Simulation summary

formula, symmetry, system, theory, remark, result
monoclinic HfO2, "P21/c, #14", "Li_i-Ba_Hf, in its lowest form at each charge", DD-r2SCAN, not checked against measurements, "Ω_rel for q = -1 with EF at the valence-band maximum 26.7 Å³; trace of the relaxation volume tensor for q = -1, EF at the CBM 25.5 Å³; sensitivity of the defect formation energy to biaxial tensile strain in the (001) plane, charge state -1, electron chemical potential at the VBM -401 meV/%; dE_f/dε (uniaxial stress ∥ [100], tensile ε > 0, q = -1, EF = E_VBM) -198 meV/%"
4H-SiC, P63mc, "S on C's site next to vanadium (V, which isn't a vacancy) on Si's site, in its lowest form at each charge", r²SCAN, not checked against measurements, "relaxation volume of the defect with charge 0 14.1 Å³; biaxial strain coefficient of the formation energy, (001) plane, tensile strain positive, charge state q = 0 -501 meV/%; strain derivative of the defect formation energy for uniaxial stress along [100] (tensile strain positive), charge state 0, minimum over defect orientations -207 meV/%; strain derivative of the defect formation energy for uniaxial stress along [100] (tensile strain positive), charge state 0, maximum over defect orientations -197 meV/%"
monoclinic ZrO2, "P21/c, #14", "Y_Zr-Si_Zr, in its lowest form at each charge", HSE, not checked against measurements, "Ω_rel for q = -1 with EF at the valence-band maximum 9.5 Å³; trace of the relaxation volume tensor for q = -1, EF at the CBM 10.1 Å³; sensitivity of the defect formation energy to biaxial tensile strain in the (001) plane, charge state -1, electron chemical potential at the VBM -15 meV/%; dE_f/dε (uniaxial stress ∥ [100], tensile ε > 0, q = -1, EF = E_VBM) -50 meV/%"
HfSiO4, I41/amd, "B on Si's site next to Ti on Hf's site, in its lowest form at each charge", r²SCAN, the pair may not be bound; not checked against measurements, "Ω_rel for q = -3 with EF at the valence-band maximum 1.4 Å³; trace of the relaxation volume tensor for q = -3, EF at the CBM -10.5 Å³"
rutile GeO2, P42/mnm, "Os on Ge's site, in its lowest form at each charge", DD-r2SCAN, not checked against measurements, relaxation volume of the defect with charge 0 5.3 Å³
α-Al2O3, -, "Zr_Al-Ga_Al, in its lowest form at each charge", HSE, not checked against measurements, "Ω_rel for q = +1 with EF at the valence-band maximum 13.4 Å³; trace of the relaxation volume tensor for q = +1, EF at the CBM 21.6 Å³; sensitivity of the defect formation energy to biaxial tensile strain in the (001) plane, charge state +1, electron chemical potential at the VBM -304 meV/%; dE_f/dε (uniaxial stress ∥ [100], tensile ε > 0, q = +1, EF = E_VBM) -107 meV/%"
diamond cubic Si, -, "Zn_Si-Al_Si, in its lowest form at each charge", DD-r2SCAN, -, "Ω_rel for q = -1 with EF at the valence-band maximum 7.4 Å³; trace of the relaxation volume tensor for q = -1, EF at the CBM 10.1 Å³; sensitivity of the defect formation energy to biaxial tensile strain in the (001) plane, charge state -1, electron chemical potential at the VBM -57 meV/%; minimum ∂E_form/∂ε over orientations, uniaxial tension along [110] with lateral relaxation, charge state -1, Fermi level at Ev -78 meV/%; formation energy change per unit tensile strain under [110] uniaxial stress, highest value over orientations, q = -1, EF at the valence band maximum 24 meV/%"
θ-TaN, -, "Vac_Ta-Pd_Ta, in the lowest form on its migration path", RPBE, a rival form or path lies close; not checked against measurements, relaxation volume -1.9 Å³
alpha-GaN, -, "H_i-S_N, in its lowest form at each charge", r²SCAN, not checked against measurements, "relaxation volume of the defect with charge 0 16.3 Å³; biaxial strain coefficient of the formation energy, (001) plane, tensile strain positive, charge state q = 0 -279 meV/%; strain derivative of the defect formation energy for uniaxial stress along [100] (tensile strain positive), charge state 0, minimum over defect orientations -96 meV/%; strain derivative of the defect formation energy for uniaxial stress along [100] (tensile strain positive), charge state 0, maximum over defect orientations -91 meV/%"
α-quartz SiO2, -, "C_Si-C_O, in its lowest form at each charge", r²SCAN, not checked against measurements, "Ω_rel for q = +2 with EF at the valence-band maximum -24.2 Å³; trace of the relaxation volume tensor for q = +2, EF at the CBM 5.6 Å³; sensitivity of the defect formation energy to biaxial tensile strain in the (001) plane, charge state +2, electron chemical potential at the VBM 199 meV/%; minimum ∂E_form/∂ε over orientations, uniaxial tension along [100] with lateral relaxation, charge state +2, Fermi level at Ev 35 meV/%; formation energy change per unit tensile strain under [100] uniaxial stress, highest value over orientations, q = +2, EF at the valence band maximum 149 meV/%"
HfZrO4, Pc, "Mg on Hf's site next to Y on Zr's site, an ordered alloy, in its lowest form at each charge", r²SCAN, not checked against measurements, "Ω_rel for q = -1 with EF at the valence-band maximum 7.2 Å³; trace of the relaxation volume tensor for q = -1, EF at the CBM 5.2 Å³; sensitivity of the defect formation energy to biaxial tensile strain in the (001) plane, charge state -1, electron chemical potential at the VBM -125 meV/%; dE_f/dε (uniaxial stress ∥ [100], tensile ε > 0, q = -1, EF = E_VBM) 14 meV/%"
rhombohedral LaAlO3, R-3c, "Mg on Al's site next to Si on Al's site, in its lowest form at each charge", HSEsol, "rough, as the host's stress is far from linear; not checked against measurements", "Ω_rel for q = +1 with EF at the valence-band maximum 2.7 Å³; trace of the relaxation volume tensor for q = +1, EF at the CBM 0.9 Å³"